{"compound": "Sc in place of Zr at the 180° domain wall on (010) in polar orthorhombic (Pca21) ZrO2", "system": "with the tetragonal pattern reversed and the polar layers in register, which is locally Pbca, charge -1, defect at (0, 0, 0) of the non-polar parent's cell, one defect per 54 Å² of wall", "method": "HSE06 on r²SCAN+rVV10 geometries", "remark": "not checked against measurements; uncorrected for its images' field, which can attract the wall", "defect binding energy at the domain wall, where positive values favor binding [eV]": 0.026, "abs(E_domain 1 − E_domain 2) of the defect [eV]": 0.001}
{"compound": "HfZrO4 (HZO)", "space_group": "No. 7", "system": "pair made of a tantalum substitutional on hafnium and the hydrogen interstitial, total magnetic moment 0 μB for q = 0 and 1 μB for q = -1, metastable configuration at q = -1", "method": "r²SCAN", "remark": "the host also self-traps holes; such energies were too low in their lab check", "vertical photoluminescence energy for hole capture at charge -1 [eV]": 3.29}
{"compound": "hydroxylated α-Al2O3(0001) surface with 5.1 terminal and 5.1 bridging OH groups per nm²", "system": "surface O atom (bonded to 3 Al; accepting an H bond from O; 2.4 Å below the adsorbate-free surface's top heavy atom) beside intact adsorbed MeOH, adsorbate coverage of 0.73 per nm²", "method": "r²SCAN ΔSCF on r²SCAN+rVV10 geometries", "remark": "a bond of the surface opens", "O 1s binding energy (referenced to the vacuum level of the adsorbate-free surface, calibrated to one measured line) [eV]": 536.41, "O 1s chemical shift referenced to the substrate's own O 1s line [eV]": -0.11, "initial-state contribution to the O 1s core-level shift relative to the substrate peak [eV]": -0.29, "relaxation contribution to the O 1s chemical shift with respect to the substrate peak [eV]": 0.18}
{"compound": "tetragonal (P42/nmc) phase of Hf0.75Zr0.25O2 doped with Al on 6.25% of cation sites, with 1.56% of the O sites vacant for charge compensation", "system": "stress-free, Hf23Zr7Al2O63 SQS supercell, one configuration", "method": "GGA-PBEsol", "remark": "not checked against measurements; the tetragonal cell is distorted, and is tetragonal only on average; the cell is held, and may deform if free", "tr(ε_∞)/3": 5.12}
{"compound": "substitutional nitrogen (N_O) near the interface in an amorphous HfO2-on-InGaZn4O7 stack, both layers amorphous", "system": "0.5 Å into the a-InGaZn4O7 from interface 1", "method": "HSE", "remark": "one site in one model; a metastable level; the defect moves or rebonds away from this site; this method missed its lab check", "E_t − E_v (+4/+3), a-InGaZn4O7 [eV]": 1.25}
{"compound": "iridium interstitial in amorphous Zn2SiO4", "system": "charge +2 e, most stable site in each amorphous cell, cell-averaged", "method": "r²SCAN", "remark": "a learned potential made the glass", "net Bader charge of Ir [e]": 0.92, "net spin magnetization [Bohr magnetons]": 1}
{"compound": "As-vacancy defect near the interface between HfO2 and GaAs(110)", "system": "7.1 Å into the GaAs from interface 1, the upper (110) face of GaAs against HfO2, at a site bonded to 4 Ga, Fermi level at the VBM of GaAs, against grey As", "method": "r²SCAN", "remark": "one site in one model; the defect moves or rebonds away from this site; not checked against measurements", "ΔE_f, charge state -2 [eV]": 4.90, "ΔE_f, charge state -3 [eV]": 5.40}
{"compound": "alpha-quartz silicon dioxide", "system": "pair made of a germanium substitutional on silicon and the sodium interstitial, total magnetic moment 1 μB for q = 0 and 0 μB for q = -1, metastable configuration at q = -1", "method": "HSE", "remark": "one charge is never the lowest (negative U); such barriers missed their lab check, and real ones can be far lower", "classical activation energy for electron capture at charge 0, from the CC diagram [eV]": 0.05, "Marcus barrier height for electron trapping at the defect with charge 0 [eV]": 0.04, "Marcus barrier for hole capture in charge state -1 [eV]": 1.79}
{"compound": "ZrHCp2Cl adsorbed on Al-terminated D023-ZrAl3(110)", "method": "rev-vdW-DF2", "remark": "some starts fell apart, so it may be short-lived", "d_Zr–H of the adsorbed species [angstrom]": 1.89}
{"compound": "vacancy-compensated Zn-doped Pca2₁ ZrO2, Zn on 3.12% of cation sites and vacancies on 1.56% of O sites", "system": "(001) layer under equibiaxial strain of -2%, one Zr31ZnO63 special quasi-random cell, domain-wall-free polarization reversal through the tetragonal phase", "method": "GGA-PBEsol", "remark": "not checked against measurements", "barrier height for polarization switching [meV per formula unit]": 31.0, "E_reversed − E_initial (dopants fixed in place) [meV per formula unit]": 9.4, "P_sp (half the switching charge along c) [μC cm⁻²]": 56.1}
{"compound": "monoclinic gallium(III) oxide", "system": "pair made of a beryllium substitutional on gallium and a fluorine substitutional on oxygen, charge 0, at a 4-fold site of Ga and a 3-fold site of O, Cs symmetry, local vibrational mode: the highest of 2", "method": "r²SCAN", "mode kinetic energy fraction on the defect Be": 0.69, "fraction of the mode's kinetic energy on an O atom 1.57 Å from the defect's Be (larger fraction of 2 such atoms)": 0.13, "proportion of the vibrational mode's kinetic energy carried by an O neighbour 1.57 Å away from the Be of the defect (lesser share of 2 such neighbours)": 0.12}
{"compound": "gas-phase addition W((CH3)3CN)2(N(CH3)2)2 + HCl → W((CH3)3CNH)((CH3)3CN)(N(CH3)2)2Cl", "method": "ωB97X-D3(BJ)", "Hirshfeld charge of the tungsten atom in the product [e]": 0.66}
{"compound": "amorphous 1:1:2 indium-gallium-zinc oxide", "system": "In atom (bonded to 5 O at 2.07 to 2.28 Å), pristine, quenched model 7", "method": "HSE06 on r²SCAN geometries", "remark": "such values missed their lab check, which had only other elements; a learned potential made the glass", "QCC C_Q for In-115 [MHz]": 297}
{"compound": "amorphous gallium zinc oxide with an atomic Ga:Zn ratio of 5:1", "system": "O atom (bonded to 3 Ga; 2.65 Å from the defect) at an O vacancy holding one H (charge +1; as H on metal; the missing O was bonded to 2 Ga and 1 Zn; nearest metals Ga at 2.0 Å, Ga at 2.0 Å, Zn at 2.6 Å, Ga at 3.1 Å and Ga at 3.3 Å)", "method": "r²SCAN", "remark": "such values missed their lab check; a learned potential made the glass", "electric quadrupole coupling constant C_Q of the O-17 nucleus [MHz]": 6.15, "quadrupole asymmetry parameter η": 0.07}
{"compound": "monoclinic ZrO2", "space_group": "P21/c", "system": "Pb on Zr's site, net spin 1 μB at charge -1 and 0 μB at charge -2", "method": "HSE", "remark": "one charge is never the lowest (negative U); such barriers missed their lab check, and real ones can be far lower", "classical activation energy for electron capture at charge -1, from the CC diagram [eV]": 0.51, "Marcus barrier height for electron trapping at the defect with charge -1 [eV]": 0.50}
{"compound": "outward P diffusion at the Al-terminated (110) facet of γ-TiAl", "system": "indices of the four-atom cell, 1.5 P atoms/nm², from its most stable site 2.15 to 5 Å deep to that up to 2.15 Å deep", "method": "RPBE on rescaled rev-vdW-DF2 geometries", "remark": "not checked against measurements; metastable, as a structure with a displaced host atom lies over 1 eV lower; a whole plane shifted sideways, so it may depend on the slab's size; not the effective barrier, as the route passes a lower minimum that would trap the atom", "energy of the saddle point relative to the starting site, without zero-point energy [eV]": 1.47}